Simulation summary

crystal	symmetry	system	functional	remark	result
baddeleyite-type hafnia	-	defect pair of a F interstitial and a Nb substitutional on Hf, lowest formation energy configuration for each q	HSE06 hybrid DFT	the supercell may bias an open shell's anisotropy; not checked against measurements	thermodynamic transition level ε(+1/0) relative to the valence band maximum at a hydrostatic volumetric strain of -1.5% 1.067 eV; thermodynamic transition level ε(+1/0) relative to the valence band maximum at a hydrostatic volumetric strain of +1.5% 0.973 eV; Fermi level above E$_{V}$ at which the stable charge state changes between +1 and 0, with -2% biaxial strain in the (001) plane 0.971 eV; Fermi level above E$_{V}$ at which the stable charge state changes between +1 and 0, with +2% biaxial strain in the (001) plane 1.056 eV; (+1/0) charge transition level above the VBM at -1% strain under uniaxial stress along [100] 1.043 eV; (+1/0) charge transition level above the VBM at +1% strain under uniaxial stress along [100] 0.962 eV
W-for-Al substitution at the Σ7 (321)[$\bar{1}$11] STGB of CsCl-type RuAl	-	solute coverage of one atom per 1.00 nm²	r2SCAN meta-GGA	not checked against measurements; the host has moments that may be an artifact	Rice-Wang change in work of separation per solute atom, solute at its most stable site on either fracture surface (negative if embrittling) -0.14 eV; Δ(2γ_int), solute at its most stable site on either fracture surface -0.02 J/m²; segregation energy at the free surface for the solute in its preferred site on either fracture surface, zero at a substitutional site in bulk RuAl (negative = segregates) 0.06 eV
AlMe2(OiPr) adsorbed on amorphous Al2O3 with 7.2 F per nm²	-	non-dissociative adsorption, θ = 0.90 nm⁻²	rev-vdW-DF2//r2SCAN+rVV10	not checked against measurements; one small patch, and a learned potential made the glass; counts from the monomer, though the vapour can be largely dimers; the surface is metastable, as it has a lower form; a bond of the surface opens	E$_{ads}$ (negative for stable adsorption) -2.54 eV
amorphous In-Ga-Zn oxide (In:Ga:Zn = 4:1:1)	-	O atom (bonded to 3 In and 1 Zn; 3.31 Å from the defect) at an O vacancy (charge +2; the missing O was bonded to 2 In and 1 Ga; nearest metals In at 2.5 Å, Ga at 2.6 Å, In at 2.6 Å, In at 3.2 Å and In at 3.5 Å)	HSE06 on r2SCAN geometries	such values missed their lab check; a learned potential made the glass; the sign means little, as η is near 1	¹⁷O quadrupolar coupling constant C_Q 3.45 MHz
bare CoSi2(111), ending in a Si-Co-Si trilayer	-	ordered monolayer of the phosphonic acid C6H7O3P (R-PO(OH)2 → RPO3H* + ½ H2, R = phenyl)	r2SCAN+rVV10 on rev-vdW-DF2 geometries	not checked against measurements; a small difference, which magnifies errors; at one density or more, a proton has passed between the heads, so the equation gives their average form; at one density or more, includes a rearrangement of the surface	ΔE per added molecule (3.28 → 4.10 molecules/nm², ΔE < 0 favorable) -3.9 eV
OH-terminated α-cristobalite SiO$_{2}$(101) bearing 4.9 single Si–OH groups per square nanometer	-	C atom (bonded to 3 H and C; one of 10 alike) of intact adsorbed Sr(C5Me5)2, adsorption density 0.61 nm⁻²	PBEsol ΔSCF on r2SCAN+rVV10 geometries	its lab check passed, but had no case like this; at best metastable, as a reacted form is lower	C 1s core ionization energy (relative to the vacuum level of the surface with no adsorbate, calibrated using one experimental peak) 289.09 eV
4H-SiC	P63mc	As on Si's site next to Mg on Si's site, 4H polytype, charge -1, on the Si site with 4 C at 1.88 to 1.89 Å	r2SCAN meta-GGA	such values missed their lab check	initial-state C 1s core-level binding energy shift relative to the pristine crystal for an atom 1.2 Å from the defect center -0.72 eV; initial-state C 1s BE shift vs. the perfect crystal (avg. of 2 atoms, 2.5 Å from defect center) 0.48 eV; initial-state C 1s ΔBE referenced to the defect-free host (1 atom, distance to defect center 2.6 Å, algebraic minimum over 2 nonequivalent sites at that distance) -1.65 eV; C 1s BE shift vs. defect-free bulk in the initial-state approximation (single atom 2.6 Å from the defect centre, higher-valued of 2 environments at this distance) -1.55 eV; initial-state Si 2p BE shift vs. the perfect crystal (avg. of 2 atoms, 2.7 Å from defect center) -0.48 eV; initial-state C 1s core-level binding energy shift relative to the pristine crystal for an atom 3.3 Å from the defect center 0.40 eV
amorphous In-Ga-Zn oxide (In:Ga:Zn = 1:3:2)	-	Ga atom (neighbours O at 1.85, 1.85, 1.85 and 1.87 Å; nearest metal Zn at 3.10 Å; 3.13 Å from the defect) at interstitial H (charge +1; as a hydroxyl; nearest metals Ga at 2.4 Å, Zn at 2.6 Å, In at 3.0 Å, Ga at 3.1 Å and Zn at 3.3 Å)	HSE06 on r2SCAN geometries	such values missed their lab check; a learned potential made the glass	⁷¹Ga quadrupolar coupling constant C_Q 10.6 MHz; EFG tensor asymmetry 0.48
bare Ge(100), with buckled dimers (p(2×2))	-	gain peak (mostly the N-C stretch of CH3 bonded to N) in the infrared difference spectrum (after less before, reacting groups only, field normal to the surface, 20 cm-1 line width) of the step Hf(NEtMe)4 → Hf(NEtMe)3* + NEtMe*, 1.3 nm² cell	r2SCAN+rVV10	the product may have lower forms	wave number (harmonic) 999 cm^-1
amorphous In-Ga-Zn oxide (In:Ga:Zn = 3:1:1)	-	In atom (bonded to 6 O at 2.08 to 2.59 Å), defect-free, quenched sample 8	LAK on r2SCAN geometries	such values missed their lab check, which had only other elements; a learned potential made the glass	nuclear quadrupole interaction constant C_Q(¹¹⁵In) 212 MHz
amorphous In-Ga oxide (In:Ga = 2:1)	-	O atom (bonded to 3 In at 2.08 to 2.14 Å), defect-free, quenched sample 4	r2SCAN with semicore states	such values missed their lab check; a learned potential made the glass	¹⁷O quadrupolar coupling constant C_Q 2.27 MHz
post-reactive complex for WH(O)2Cl + SiH4 → WH2(O)2 + SiH3Cl (ligand exchange, gas phase)	-	singlet spin state	PBE0-D3(BJ)//ωB97X-D3(BJ)	not checked against measurements	ΔH_298 with respect to the isolated reactants 30.4 kJ mol⁻¹
clean (101) face of TiO$_{2}$ in the anatase structure	-	adsorbed atomic O, adsorption density 0.86 nm⁻²	r2SCAN on r2SCAN+rVV10 geometries	-	ΔVL on adsorption with respect to the adsorbate-free substrate -0.04 eV
amorphous oxide of Ga and Zn in the atomic ratio 1:2	-	O atom (bonded to 2 Ga and 1 Zn; 3.51 Å from the defect) at an O vacancy (charge 0; the missing O was bonded to 1 Ga and 3 Zn; nearest metals Zn at 1.5 Å, Ga at 1.7 Å, Zn at 2.2 Å, Zn at 2.2 Å and Zn at 3.3 Å)	r2SCAN meta-GGA	not checked against measurements; a learned potential made the glass; with the core hole its sign may differ	O 1s binding energy shift in the initial-state approximation, relative to the O mean in the pristine film 0.00 eV; initial-state contribution to the O 1s binding energy shift, referenced to the same atom with no defect present -0.25 eV
amorphous InGaZnO4	-	reaction Ga-O + CH3OH → Ga-OCH3 + H-O of one molecule with one Ga-O bond, at one 1.84 Å bond picked for a low transition state, with the attacked Ga bonded to 4 O, and the leaving O to 3 Ga at angles of 114° and 152° to the bond, at the transition state	r2SCAN+rVV10	a learned potential made the glass; other bonds change too; the attacked bond doesn't fully break; a higher saddle may lie on the way	q$_{Bader}$(attacked Ga) 1.89 e; partial charge (Bader) on the leaving O -1.31 e; net atomic charge of the molecule's O from Bader analysis -1.25 e; Bader effective charge of the H atom that undergoes transfer 0.63 e
the aqueous oxidation of the Si-Ge bond of Si(OH)2-Ge on an edge of a ten-atom cage cut from silicon and capped with H, as on a (100) face, with Si elsewhere (a cluster model of SiGe) by H2O2	-	3 further explicit waters, etchant at 1 mol/L, multistep oxidation	ωB97M-V/SMD//B3LYP-D4	this method missed its lab check	electronic energy of the pre-reaction complex with respect to the separated reactants -50.9 kJ mol⁻¹; electronic energy ΔE of transition state 1 (hydrogen transfer and Si–O bond formation) referenced to the free reactants 3.0 kJ mol⁻¹; ΔE$_{el}$ (separated reactants → INT1 adduct) -2.3 kJ mol⁻¹; electronic energy ΔE of the second TS (transfer of 2 H) measured from the separated reactants 10.5 kJ mol⁻¹; INT2 (adduct) electronic energy relative to infinitely separated reactants -14.9 kJ mol⁻¹; electronic energy of the third transition state relative to the separated reactants (Ge-O forms, Si-Ge breaks, O-O breaks and 3 H transfers) 25.7 kJ/mol
alpha-calcium fluoride	-	defect pair of a vacancy on the Ca sublattice and a Sn substitutional on Ca, in the most stable geometry along its diffusion pathway	HSE06 hybrid DFT	a rival form or path lies close; not checked against measurements	lowest principal elastic dipole moment at charge 0 (positive sign: defect expands the lattice) -0.2 eV; P$_{2}$ (q = 0), elastic dipole tensor eigenvalue with P$_{1}$ ≤ P$_{2}$ ≤ P$_{3}$ (positive for expansion) 1.6 eV; highest principal component of the elastic dipole tensor, P$_{max}$ (charge state 0, positive for expansion of the host) 2.2 eV
α-AlF$_{3}$(01$\bar{1}$2) plus one AlF$_{3}$ unit	-	reaction Al* + 3 F* + 2 Hacnac(g) → AlF(acnac)2(g) + 2 HF(g) (acnac = 4-iminopent-2-en-2-olate) at the added Al atom (originally bonded to 5 F), 1.92 nm² surface cell	r2SCAN+rVV10	this method missed its lab check on which materials etch	overall reaction energy per removed atom 2.61 eV
fluorinated (111) surface of cubic bixbyite In$_{2}$O$_{3}$, 3.4 F atoms/nm²	-	ligand transfer F* + Zn(CH3)2 → CH3* + ZnF(CH3), which hands CH3 to a top In atom (originally bonded to 3 O and 3 F), 1.78 nm² surface cell	RPBE//r2SCAN+rVV10	not checked against measurements	energy of reaction between the separated reactants and the separated products 0.91 eV; ΔE from separated reactants to adsorbed products, prior to desorption 0.43 eV; energy of the desorbed gaseous product relative to its adsorbed state 0.48 eV
ferroelectric orthorhombic HfO$_{2}$ (space group Pca21) with 1.56% of the anion sites occupied by S	-	unstressed Hf$_{32}$O$_{63}$S supercell, single-domain, long axis labelled 1, positive 3 along the polarization relative to the fluorite parent phase	r2SCAN meta-GGA	not checked against measurements	C11 382 GPa; C22 402 GPa; C33 391 GPa; C23 130 GPa; C13 107 GPa; C12 148 GPa
amorphous Si3N4 with 4.3 NH2 and 4.3 NH per nm²	-	etch step (*N)SiF3 + HF(g) + NH3(g) → *NH + NH3(g) + SiF4(g) (HF breaking the last Si-N back bond, with NH3 as the proton's relay; once the site has reacted with 2 HF), at the Si that starts bonded to F at 1.57, F at 1.58, F at 1.59 and N at 1.68 Å, whose 1.68 Å bond breaks, 1.16 nm² cell	r2SCAN+rVV10	one patch of a glass that a learned potential made; one site of one small amorphous model; the reference surface relaxed to a lower form; the surface is metastable, as it has a lower form	vacuum-referenced highest occupied eigenvalue of the slab prior to the step -5.09 eV; energy of the lowest unoccupied state of the initial slab, referenced to vacuum -0.94 eV
amorphous oxide of Ga and Zn in the atomic ratio 1:5	-	Ga atom (bonded to 4 O; 3.88 Å from the defect) at interstitial H (charge -1; as a hydroxyl; nearest metals Zn at 2.5 Å, Zn at 2.5 Å, Zn at 3.3 Å, Zn at 3.4 Å and Zn at 3.6 Å)	HSE06 on r2SCAN geometries	such values missed their lab check; a learned potential made the glass; it may ionize in a larger cell; metals trap two of the electrons, and in HSE06 such forms are almost never as stable as charge +1; the sign means little, as η is near 1	⁷¹Ga quadrupolar coupling constant C_Q -13.3 MHz
ordered In$_{0.25}$Al$_{0.75}$As	P$\bar{4}$3m	Ga substitutional on Al, alloy with ordered site occupancies	r2SCAN with HSE06 band edges	-	only thermodynamically stable charge state 0.00 e
polar orthorhombic (Pca21) HfO2 with Sc on 6.25% of the cation sites and compensating vacancies on 1.56% of the O sites	-	(001) film at 0% biaxial strain, one quasi-random Hf30Sc2O63 cell, uniform polarization reversal with the polar and spacer layers swapping roles	DFT-LDA	not checked against measurements	barrier height for polarization switching 66.1 meV per formula unit; total energy change on polarization reversal with the dopant configuration frozen 13.8 meV per formula unit; spontaneous polarization P$_{s}$ (half the switched charge along c) 52.8 μC/cm2